Compound  Space group  System  Theory  Remark  Result
HfTi2N3  C2/m, monoclinic  -  DFT-r2SCAN  -  area-averaged γ of the equilibrium crystal shape (ECS) 1.45 J m⁻²; largest {hkl} Wulff area fraction 63 %; flatness of the minimum-surface-energy crystal shape 1.185; Wulff shape elongation 1; sphericity (Wulff construction) 0.80; E_form (5 nm NP) -1.769 eV atom⁻¹
LiInSe2  Pna21  -  r2SCAN+rVV10  -  E_f -1.0 eV atom⁻¹
YZr2N3  I4/mmm, tetragonal  (110)-oriented surface  r2SCAN+rVV10  -  surface formation energy 1.6 J m⁻²
HgCd4Te5  I-4, tetragonal  -  DD-r2SCANH with spin-orbit coupling  -  energy by which the lowest direct gap exceeds the band gap with the DD-r2SCANH functional 0.00 eV
LiMg14AlO16  P4/mmm, tetragonal  -  DFT-r2SCAN  -  density ρ 3.57 g/cm3; energy above the convex hull of competing phases 6 meV atom⁻¹; cohesive energy per atom 5.30 eV atom⁻¹
Sr2Rh3Sn  R-3m, rhombohedral  -  DFT-r2SCAN  -  bulk modulus K 100 GPa
InP3  R-3m, rhombohedral  (10-14)-oriented surface  RPBE  -  surface formation energy 0.2 J m⁻²
ZrNi4Sn  F-43m, cubic  -  DFT-r2SCAN  -  average volume per atom 14 Å³ per atom
Li2RhCu  Pmmm, orthorhombic  -  r2SCAN+rVV10  -  average volume per atom 12 Å³ per atom
Tc5Co6Al  Cmmm, orthorhombic  -  DFT-r2SCAN  -  average volume per atom 13 Å³ per atom
LiNi2Cu3  R-3m, rhombohedral  -  DFT-r2SCAN  -  average volume per atom 11 Å³ per atom
BaHfF6  Cmme, orthorhombic  -  DFT-r2SCAN  -  total magnetic moment per atom 0.0 μB/atom
Ti3Rh5  Pbam, orthorhombic  (201)-oriented surface  DFT-r2SCAN  -  vacuum work function 4.6 eV
MnGa7Al24N32  Cm, monoclinic  -  DFT-r2SCAN  the magnetic order is undecided  largest atomic magnetic moment 3.15 μB; μ_0M_s 0.07 T; energy advantage of parallel spin alignment over the best alternative arrangement 0.0 meV per magnetic atom
Ca7PbPd8Te8O48  P-3, trigonal  -  r2SCANh  -  average volume per atom 13 Å³ per atom
Cr5Si3  I4/mcm, tetragonal  (110)-oriented surface, treated as non-magnetic  DFT-PBEsol  -  surface formation energy 2.6 J m⁻²